Crystal  Symmetry  Case  Functional  Result
Ti-Nb-Mo compound TiNbMo<sub>14</sub>  Cmmm  -  SG4  near-Fermi-level density of states (DOS, window half-width ≈ 0.4 eV) 0.591 states/eV per atom
Mn<sub>2</sub>B (manganese boride)  Fddd  (100)-plane biaxial strain: +3%  WC  near-Fermi-level density of states (DOS, window half-width ≈ 0.4 eV) 1.085 states/eV per atom
Mg<sub>2</sub>Ge<sub>3</sub>ZnS<sub>6</sub>  P2/m  -  r2SCAN+D3(BJ)  near-Fermi-level density of states (DOS, window half-width ≈ 0.4 eV) 0.038 states/eV per atom
Ge<sub>3</sub>Bi<sub>2</sub>S<sub>6</sub>  R3m  under an applied pressure of 0.5 GPa  v2-sregTM  near-Fermi-level density of states (DOS, window half-width ≈ 0.4 eV) 0.203 states/eV per atom
Hg-Sc-Au compound HgScAu  P-62m  -  DFT-LDA  near-Fermi-level density of states (DOS, window half-width ≈ 0.4 eV) 0.699 states/eV per atom
Mn-Pt-Pd-Ni compound Mn<sub>3</sub>PtPdNi<sub>7</sub>  Pmmm  under an applied pressure of 1.5 GPa  DFT-LDA  near-Fermi-level density of states (DOS, window half-width ≈ 0.4 eV) 1.217 states/eV per atom; spin polarisation of the electronic states near the Fermi level 22.63 %; largest on-site spin moment 3.065 Bohr magnetons
Zn<sub>2</sub>In<sub>3</sub>MnS<sub>8</sub> (zinc indium manganese sulfide)  R-3m  -  GGA-PBEsol  near-Fermi-level density of states (DOS, window half-width ≈ 0.4 eV) 0.190 states/eV per atom; spin polarisation of the electronic states near the Fermi level 45.13 %; largest on-site spin moment 3.557 Bohr magnetons
TiW<sub>2</sub>CrN<sub>4</sub> (titanium tungsten chromium nitride)  P3m1  (0001)-plane biaxial strain: -1.2%  GGA-PBEsol  near-Fermi-level density of states (DOS, window half-width ≈ 0.4 eV) 0.490 states/eV per atom; E<sub>strain</sub> 6.796 meV per atom; mean in-plane normal stress in the tension-positive convention -9.760 GPa